Calculated properties

## Zr₃Zn₃O in Fd3̄m, no. 227
r2SCAN meta-GGA results
shear modulus: 80 GPa
Young's modulus: 199 GPa

## Ba₄HfTi₃O₁₂ in I4mm, no. 107
HSE06 hybrid DFT results
net magnetic moment: 0.00 μB per atom

## Hf₂Zn in I4/mmm, no. 139, (102)-oriented surface
r2SCAN meta-GGA results
work function: 4.12 eV

## Ag2BiCuSe4 in I-4
GGA-PBEsol results
bulk modulus: 59 GPa

## Gd2B4O9 in P-1
Meep, on r²SCAN with the gap of HSE06 results
wire-grid extinction ratio at 193 nm: -0.1 dB
wire-grid transmittance at 193 nm: 96 %

## Ca3Te2S in C2/c, (131) surface
r²SCAN+rVV10 results
ionization potential: 4.84 eV

## MoSi2-type HfPd₂
r2SCAN meta-GGA results
formation energy: -0.82 eV per atom

## BaSeF in Cmce, no. 64
r2SCAN meta-GGA results
formation energy: -2.89 eV per atom

## Pb₃(BO₃)₂ in P1̄, no. 2
r2SCAN meta-GGA results
computed band gap: 2.61 eV

## Ti₅Ir₃ in P4/mmm, no. 123
r2SCAN meta-GGA results
net magnetic moment: 0.00 μB per atom

## CaCu₄In in F4̄3m, no. 216
r2SCAN meta-GGA results
root-mean-square Fermi velocity: 5.86 10⁵ m/s
plasma frequency along a: 5.19 eV
plasma frequency along b: 5.19 eV
plasma frequency along c: 5.19 eV

## TmFe₂Si₂ in I4/mmm, no. 139
r2SCAN meta-GGA results
bulk modulus: 134 GPa

## SiTeS in P2₁/c, no. 14
r²SCAN+D4 results
computed band gap: 1.81 eV

## Cu₂InAlO₄ in P3̄m1, no. 164
r2SCAN meta-GGA results
lattice thermal conductivity along a at 300 K by the Boltzmann equation in r2SCAN: 12.07 W/(m K)
lattice thermal conductivity along b at 300 K by the Boltzmann equation in r2SCAN: 12.07 W/(m K)
lattice thermal conductivity along c at 300 K by the Boltzmann equation in r2SCAN: 21.32 W/(m K)
free path beyond which half of the heat is carried at 300 K by the Boltzmann equation in r2SCAN: 68.5 nm
mean lattice thermal conductivity with one isotope of each element at 300 K by the Boltzmann equation in r2SCAN: 15.36 W/(m K)
share of the heat-carrying phonons' scattering that is by four-phonon collisions at 300 K by the Boltzmann equation in r2SCAN: 13.0 %

## Ba₂V₃O₉ in P2₁, no. 4
HSE06, on the structure from r²SCAN+U results
electronic permittivity: 3.61

## K2WSe4 in Pnma
r²SCAN+rVV10 results
shear modulus: 9 GPa
Young's modulus: 23 GPa

## orthorhombic indium(II) sulfide
r²SCAN+rVV10 results
lattice thermal conductivity along a at 300 K by the Boltzmann equation in r2SCAN: 3.57 W/(m K)
lattice thermal conductivity along b at 300 K by the Boltzmann equation in r2SCAN: 5.82 W/(m K)
lattice thermal conductivity along c at 300 K by the Boltzmann equation in r2SCAN: 8.41 W/(m K)
free path beyond which half of the heat is carried at 300 K by the Boltzmann equation in r2SCAN: 90.0 nm
mean lattice thermal conductivity with one isotope of each element at 300 K by the Boltzmann equation in r2SCAN: 5.95 W/(m K)
share of the heat-carrying phonons' scattering that is by four-phonon collisions at 300 K by the Boltzmann equation in r2SCAN: 6.4 %

## HfZr₂C₃ in P3̄m1, no. 164
r2SCAN meta-GGA results
resistivity at 300 K: 16.2 μΩ cm

## Sr₃TiNb₄O₁₅ in Pc, no. 7
r2SCAN meta-GGA results
shear modulus: 60 GPa
Young's modulus: 155 GPa

## dihafnium silicide (Hf₂Si) in I4/mcm, no. 140
r2SCAN meta-GGA results
density: 11.50 g/cm³
energy above competing phases: -77 meV/atom
states at Fermi level: 0.38 per eV per atom
experimental value: density 11.49 g/cm³ (Al2Cu type)

## SrAuZn3 in I4mm
r2SCAN meta-GGA results
volume: 20.5 Å³ per atom

## CaZnTeS in R3m, no. 160
r2SCAN meta-GGA results
lattice thermal conductivity along a at 300 K by the Boltzmann equation in r2SCAN: 5.00 W/(m K)
lattice thermal conductivity along b at 300 K by the Boltzmann equation in r2SCAN: 5.00 W/(m K)
lattice thermal conductivity along c at 300 K by the Boltzmann equation in r2SCAN: 1.87 W/(m K)
free path beyond which half of the heat is carried at 300 K by the Boltzmann equation in r2SCAN: 22.1 nm
mean lattice thermal conductivity with one isotope of each element at 300 K by the Boltzmann equation in r2SCAN: 4.01 W/(m K)
share of the heat-carrying phonons' scattering that is by four-phonon collisions at 300 K by the Boltzmann equation in r2SCAN: 13.6 %

## LaSc₃TiS₈ in R3̄m, no. 166
a learned potential, quasi-harmonic to first order, on a structure that the potential relaxed and DFT didn't results
mean linear thermal expansion at 300 K by a learned potential: 11.1 10⁻⁶/K
mean linear thermal expansion from 300 to 1000 K by a learned potential: 11.8 10⁻⁶/K
mean Grüneisen parameter at 300 K by a learned potential: 1.115
thermal pressure coefficient at 300 K by a learned potential: 1.81 MPa/K
thermal expansion along a at 300 K by a learned potential: 11.4 10⁻⁶/K
thermal expansion along b at 300 K by a learned potential: 11.4 10⁻⁶/K

## Mn₃Co₄Si in I4/mmm, no. 139, (114)-oriented surface
r2SCAN meta-GGA results
work function: 4.50 eV